| compound | space group | functional | result |
|---|---|---|---|
| BaCaS$_{2}$ | #194 | HISS | calculated band gap 3.39 eV |
| Pd$_{7}$Ni | #225 | HSE06 | volume 14.6 Å³/atom |